Calculated properties

Formula  System  Method  Remark  Result
Gd in place of Hf at the 180° domain wall on (010) in polar orthorhombic (Pca21) Hf0.5Zr0.5O2  with the tetragonal pattern kept and the polar layers in register, cations ordered in planes that alternate along c, charge -1, defect at (0, 0, 0) of the non-polar parent's cell, one defect per 53 Å² of wall  LDA on r2SCAN+rVV10 geometries  not checked against measurements; the wall is held partway through a step, so it depends on the defects' spacing; uncorrected for its images' field, which can attract the wall  defect–wall interaction energy, with attraction counted as positive 0.290 eV
Fe in place of Ti paired with a vacancy of O at the head-to-tail 90° domain wall on (101) in tetragonal PbTiO3  charge +1, defect at (0.5, 0.5, 0.5) and (0.5, 0.5, 0) of the non-polar parent's cell, one defect per 89 Å² of wall  r2SCAN+rVV10  not checked against measurements; the periodic cell distorts the wall's potential step; uncorrected for its images' field, which can attract the wall  defect–wall interaction energy, with attraction counted as positive 0.264 eV; magnitude of ΔE between the domains on either side of the wall 0.138 eV
aluminum on the hafnium sublattice at the 90-degree head-to-tail (011) domain wall in Pca21-phase HfO2  b↔c twin, operation (a,c,b), charge state -1, defect at (0.5, 0.5, 0) in the nonpolar parent cell, one defect per 74 Å² of domain wall  PBEsol on r2SCAN+rVV10 geometries  not checked against measurements; the two domains differ here, though by symmetry they shouldn't; the periodic cell distorts the wall's potential step; the wall slides freely from some places; the wall is held partway through a step, so it depends on the defects' spacing; uncorrected for its images' field, which can attract the wall  defect–wall interaction energy, with attraction counted as positive 0.177 eV
Nb(Hf) substitutional point defect at the 180° domain wall with (010) wall plane in FE orthorhombic Pca2_1 HfO2  tetragonal mode preserved across the wall, polar layers in registry, charge state +1, defect at (0, 0, 0) in the nonpolar parent cell, one defect per 53 Å² of wall  PBEsol on r2SCAN+rVV10 geometries  not checked against measurements; uncorrected for its images' field, which can attract the wall  defect–wall interaction energy, with attraction counted as positive 0.213 eV; magnitude of ΔE between the domains on either side of the wall 0.001 eV
F in place of O at the 180° domain wall on (010) in polar orthorhombic (Pca21) HfO2  with the tetragonal pattern reversed and the polar layers in register, which is locally Pbca, charge +1, defect at (0.25, 0.25, 0.25) of the non-polar parent's cell, 4-fold O site, one defect per 53 Å² of wall  PBEsol on r2SCAN+rVV10 geometries  not checked against measurements; uncorrected for its images' field, which can attract the wall  defect–wall interaction energy, with attraction counted as positive 0.000 eV; magnitude of ΔE between the domains on either side of the wall 0.000 eV
K in place of Li at the 180° domain wall on (11-20) in R3c LiNbO3  the Y wall, charge 0, defect at (0.25, 0.25, 0.25) of the non-polar parent's rhombohedral cell, one defect per 82 Å² of wall  r2SCAN+rVV10  not checked against measurements  defect–wall interaction energy, with attraction counted as positive 0.128 eV; magnitude of ΔE between the domains on either side of the wall 0.000 eV
Sc substituting for Al paired with O substituting for N at the 180° domain wall on (21-30) in wurtzite AlN  IDB* with kinks 2.5 u.c. apart, migration step = shift of the existing kinks, q = +1, r1 = (0.333, 0.667, 0), r2 = (0.667, 0.333, 0) (fractional, nonpolar parent cell), A_wall = 82 Å² per defect  r2SCAN on r2SCAN+rVV10 geometries  not checked against measurements; uncorrected for its images' field, which can attract the wall  defect–wall interaction energy, with attraction counted as positive 0.214 eV; magnitude of ΔE between the domains on either side of the wall 0.000 eV
N-site vacancy defect within a 180° ferroelectric domain wall lying in the (21-30) plane of wurtzite GaN  IDB*-type boundary kinked every 2½ cells, advancing by displacement of its kinks, defect in the +1 charge state, 87 Å² of wall per defect  LDA on r2SCAN+rVV10 geometries  not checked against measurements; uncorrected for its images' field, which can attract the wall  defect–wall interaction energy, with attraction counted as positive 0.304 eV; magnitude of ΔE between the domains on either side of the wall 0.001 eV
La in place of Al at the 180° domain wall on (21-30) in wurtzite AlN  an IDB* with a kink every 2½ cells, whose step moves those kinks, charge 0, one defect per 82 Å² of wall  r2SCAN on r2SCAN+rVV10 geometries  not checked against measurements; a deeper place may be missing  defect–wall interaction energy, with attraction counted as positive 0.082 eV
O_N at the 180° domain wall parallel to (10-10) in hexagonal wurtzite AlN  IDB* (zigzag), biaxial (0001) strain of +4%, defect charge state +1, areal density on the wall 1/(94 Å²)  PBEsol on r2SCAN+rVV10 geometries  not checked against measurements; uncorrected for its images' field, which can attract the wall  defect–wall interaction energy, with attraction counted as positive 0.094 eV; magnitude of ΔE between the domains on either side of the wall 0.001 eV
Y in place of Al at the 180° domain wall on (10-10) in wurtzite AlN  the zigzag inversion boundary IDB*, charge 0, one defect per 185 Å² of wall  LDA on r2SCAN+rVV10 geometries  not checked against measurements  defect–wall interaction energy, with attraction counted as positive 0.105 eV; magnitude of ΔE between the domains on either side of the wall 0.000 eV
paired Si_Hf and V_O at the 180° DW on (010) in o-Hf0.5Zr0.5O2 (Pca2_1)  with the tetragonal pattern reversed and the polar layers in register, which is locally Pbca, cations ordered in planes that alternate along c, charge 0, defect at (0, 0, 0) and (0.25, -0.25, 0.25) of the non-polar parent's cell, 3-fold O site, one defect per 53 Å² of wall  HSE06 on r2SCAN+rVV10 geometries  not checked against measurements; the defect partly reverses its neighbours  defect–wall interaction energy, with attraction counted as positive -0.027 eV; magnitude of ΔE between the domains on either side of the wall 0.000 eV
Ti in place of Hf at the 180° domain wall on (010) in polar orthorhombic (Pca21) HfO2  with the tetragonal pattern kept and the polar layers in register, charge 0, defect at (0, 0, 0) of the non-polar parent's cell, one defect per 53 Å² of wall  r2SCAN+rVV10  not checked against measurements  defect–wall interaction energy, with attraction counted as positive 0.267 eV; magnitude of ΔE between the domains on either side of the wall 0.001 eV
O vacancy at the 180° domain wall on (010) in polar orthorhombic (Pca2₁) HfO2  Pbca-like boundary, tetragonal distortion in antiphase, polar layers in registry, net defect charge 0 e, at reduced coordinates (0.25, 0.75, 0.25) of the nonpolar parent phase, 3-fold O site, one defect every 53 Å² of boundary  HSE06 on r2SCAN+rVV10 geometries  not checked against measurements  defect–wall interaction energy, with attraction counted as positive 0.011 eV; magnitude of ΔE between the domains on either side of the wall 0.000 eV
N in place of O at the 180° domain wall on (010) in polar orthorhombic (Pca21) Hf0.5Zr0.5O2  with the tetragonal pattern reversed and the polar layers in register, which is locally Pbca, cations ordered in planes that alternate along c, at +1% biaxial strain across the polar axis, charge -1, defect at (0.25, 0.25, 0.25) of the non-polar parent's cell, 4-fold O site, one defect per 53 Å² of wall  r2SCAN on r2SCAN+rVV10 geometries  not checked against measurements; uncorrected for its images' field, which can attract the wall  defect–wall interaction energy, with attraction counted as positive 0.035 eV; magnitude of ΔE between the domains on either side of the wall 0.005 eV
La in place of Hf at the 180° domain wall on (010) in polar orthorhombic (Pca21) HfO2  with the tetragonal pattern kept and the polar layers in register, charge -1, defect at (0, 0, 0) of the non-polar parent's cell, one defect per 53 Å² of wall  r2SCAN on r2SCAN+rVV10 geometries  not checked against measurements; uncorrected for its images' field, which can attract the wall  defect–wall interaction energy, with attraction counted as positive 0.244 eV; magnitude of ΔE between the domains on either side of the wall 0.001 eV
paired Y_Zr and V_O at the 180° DW on (100) in o-ZrO2 (Pca2_1)  with the tetragonal pattern reversed and the polar layers in register, charge +1, defect at (0, 0, 0) and (0.25, -0.25, 0.25) of the non-polar parent's cell, 3-fold O site, one defect per 51 Å² of wall  r2SCAN on r2SCAN+rVV10 geometries  not checked against measurements; the defect changes its form as the wall passes; a layer can be half reversed, so the wall's places are only nominal; the wall slides freely from some places; the wall is held partway through a step, so it depends on the defects' spacing; uncorrected for its images' field, which can attract the wall  defect–wall interaction energy, with attraction counted as positive 1.306 eV
La(Zr) substitutional point defect at the 180° domain wall with (100) wall plane in FE orthorhombic Pca2_1 ZrO2  tetragonal mode preserved across the wall, polar layers in registry, charge state -1, defect at (0, 0, 0) in the nonpolar parent cell, one defect per 51 Å² of wall  r2SCAN on r2SCAN+rVV10 geometries  not checked against measurements; the wall slides freely from some places; the fixed cell favours places midway through a step; uncorrected for its images' field, which can attract the wall  defect–wall interaction energy, with attraction counted as positive 0.158 eV
F substituting for O at a (11-20)-oriented 180° domain wall in R3c LiNbO3  Y wall, defect charge +1, fractional position (0.25, 0.625, 0.875) in the non-polar parent's rhombohedral cell, areal density one defect per 82 Å²  r2SCAN on r2SCAN+rVV10 geometries  not checked against measurements; uncorrected for its images' field, which can attract the wall  defect–wall interaction energy, with attraction counted as positive -0.023 eV; magnitude of ΔE between the domains on either side of the wall 0.018 eV
paired Y_Hf and V_O at the 180° DW on (010) in o-Hf0.5Zr0.5O2 (Pca2_1)  DW with tetragonal motif retained and polar layers lined up, [001] layered cation order, net defect charge +1 e, frac. coords (0, 0, 0) and (-0.25, -0.25, 0.25) in the nonpolar parent, O site (CN 3), 53 Å² of DW per defect  PBEsol on r2SCAN+rVV10 geometries  not checked against measurements; the wall slides freely from some places; uncorrected for its images' field, which can attract the wall  defect–wall interaction energy, with attraction counted as positive 1.127 eV
Sc substituting for Ga paired with O substituting for N at the 180° domain wall on (10-10) in wurtzite GaN  zigzag-type inversion domain wall (IDB*), charge +1, defect occupying (0.333, 0.667, 0) and (-0.333, 0.333, 0) of the non-polar reference cell, one per 99 Å² of wall  HSE06 on r2SCAN+rVV10 geometries  not checked against measurements; uncorrected for its images' field, which can attract the wall  defect–wall interaction energy, with attraction counted as positive 0.270 eV; magnitude of ΔE between the domains on either side of the wall 0.000 eV
O vacancy at the 180° domain wall on (010) in polar orthorhombic (Pca2₁) ZrO2  Pbca-like boundary, tetragonal distortion in antiphase, polar layers in registry, net defect charge +2 e, at reduced coordinates (0.25, 0.25, 0.25) of the nonpolar parent phase, 4-fold O site, one defect every 54 Å² of boundary  HSE06 on r2SCAN+rVV10 geometries  not checked against measurements; uncorrected for its images' field, which can attract the wall  defect–wall interaction energy, with attraction counted as positive 0.001 eV; magnitude of ΔE between the domains on either side of the wall 0.002 eV
Gd in place of Hf at the head-to-tail 90° domain wall on (011) in polar orthorhombic (Pca21) HfO2  a twin that exchanges b and c, by the operation (a,c,b), charge -1, defect at (0.5, 0.5, 0) of the non-polar parent's cell, one defect per 74 Å² of wall  HSE06 on r2SCAN+rVV10 geometries  not checked against measurements; the two domains differ here, though by symmetry they shouldn't; the periodic cell distorts the wall's potential step; the wall slides freely from some places; uncorrected for its images' field, which can attract the wall  defect–wall interaction energy, with attraction counted as positive 0.177 eV
Hf in place of Zr at the 180° domain wall on (100) in polar orthorhombic (Pca21) Hf0.5Zr0.5O2  with the tetragonal pattern reversed and the polar layers in register, cations ordered in planes that alternate along c, charge 0, defect at (0.5, 0, 0.5) of the non-polar parent's cell, one defect per 51 Å² of wall  PBEsol on r2SCAN+rVV10 geometries  not checked against measurements  defect–wall interaction energy, with attraction counted as positive 0.003 eV; magnitude of ΔE between the domains on either side of the wall 0.002 eV